We ran r2SCAN+D3(BJ)-ATM on C12H4Cl4S4 [P21/c] (at 3 GPa) and found that its hole eff. mass (directional harmonic avg.) is 4.489 m_0. When SrPb2SnTe4 [P4/mmm] is calculated with HLE17, the hole eff. mass (directional harmonic avg.) is 0.293 m_0. We ran r2SCAN+rVV10 on C₅₂H₄₆O₄ [P-1, #2] (remark: doubtful: the cell isn't fully relaxed) and found that its hole eff. mass (directional harmonic avg.) is 2.255 m_0. We ran r2SCAN+D3(BJ) on Y₂H₂BrI₃ [P-3m1, #164] (P-3m1 ordering, 20% unlike pairs) and found that its hole eff. mass (directional harmonic avg.) is 1.592 m_0 and its total energy minus that of the P3m1 configuration in which 20% of pairs are unlike is 0.059 meV/atom. When AgAuN₂O₆ [P2, #3] is calculated with DFT-LDA (remark: doubtful), the hole eff. mass (directional harmonic avg.) is 1.813 m_0. We ran PBEsol+D3 on alpha-cristobalite SiO₂ (under +3% shear between [001] and [110]) and found that its hole eff. mass (directional harmonic avg.) is 1.652 m_0. We ran DFT (PBEsol) on GaAl₄As₄Sb [Imm2, #44] ((001) in-plane biaxial strain of -0.75%) and found that its hole eff. mass (directional harmonic avg.) is 0.209 m_0, its strain energy per atom is 0.905 meV/atom and its mean biaxial stress (tension positive) is -0.783 GPa. We ran HSE06 hybrid DFT on Mg₂LaSbO₆ [R3, #146] (remark: doubtful) and found that its hole eff. mass (directional harmonic avg.) is 2.292 m_0. When Sr₄Hf₃O₁₀ [I4/mmm, #139] (P = 15 GPa) is calculated with r2SCAN meta-GGA, the hole eff. mass (directional harmonic avg.) is 1.317 m_0. We ran DFT (PBEsol) on Sc₂O₃ [Pbca, #61] ((100) in-plane biaxial strain of +1.2%) and found that its hole eff. mass (directional harmonic avg.) is 1.424 m_0, its strain energy per atom is 3.039 meV/atom and its mean biaxial stress (tension positive) is 3.534 GPa. When Zn4SeSTe2 [I-4] is calculated with r2SCAN meta-GGA, the hole eff. mass (directional harmonic avg.) is 0.323 m_0. When InGaS₂Se [Cmc2₁, #36] is calculated with r2SCAN meta-GGA, the hole eff. mass (directional harmonic avg.) is 0.821 m_0. When Mg4Mo3WN8 [Imm2] is calculated with DFT (PBEsol), the hole eff. mass (directional harmonic avg.) is 0.400 m_0. When TlTaO4 [P2/c] is calculated with r2SCAN+rVV10, the hole eff. mass (directional harmonic avg.) is 0.970 m_0. When SrNb2O6 [P-31m] (-1.6% biaxial strain in the (0001) plane) is calculated with DFT (PBEsol) (remark: doubtful: two programs disagree under PBEsol), the hole eff. mass (directional harmonic avg.) is 3.746 m_0. When Cu2NbVO6 [R3] is calculated with rev-vdW-DF2 (remark: doubtful), the hole eff. mass (directional harmonic avg.) is 3.159 m_0.